| formula | system | functional | remark | lg A at 25 °C (prefactor A in s⁻¹, incl. ZPVE contribution) | log10(k/s⁻¹) at 400 °C, with the molecule already next to the bond | log10 per-bond rate (s⁻¹, equilibrated with 1 bar of gas, 400 °C) | lg A at 400 °C (prefactor A in s⁻¹, incl. ZPVE contribution) | log10(k/s⁻¹) at 900 °C, with the molecule already next to the bond | log10 per-bond rate (s⁻¹, equilibrated with 1 bar of gas, 900 °C) |
|---|---|---|---|---|---|---|---|---|---|
| hydrogenated amorphous silicon carbonitride (SiCN:H) with 39% H (modelled as Si36N22C28H54) | reaction Si-CH3 + H2O → Si-OH + CH4 of one molecule with one Si-CH3 bond, at one 1.86 Å bond picked as typical, with the attacked Si bonded to 2 N and 2 C, and the leaving C to 3 H and 1 Si at angles of 110°, 110° and 113° to the bond | transition-state theory on r²SCAN+rVV10 | not checked against measurements; the glass is a bond-switching model; no tunnelling or back reaction | 13.0 | -4.8 | -7.9 | 12.0 | 2.1 | -2.3 |
| organosilicate glass (SiCOH) with two methyl groups to three Si (modelled as Si27C18O45H54) | reaction Si-O + HBr → Si-Br + H-O of one molecule with one Si-O bond, at one 1.61 Å bond picked as typical, with the attacked Si bonded to 4 O, and the leaving O to 2 Si at an angle of 145° to the bond | transition-state theory on r²SCAN+rVV10 | not checked against measurements; the glass is a bond-switching model; rough, as the saddle's unstable mode wasn't resolved; no tunnelling or back reaction | 10.3 | -1.6 | -5.7 | 11.0 | 4.0 | -1.1 |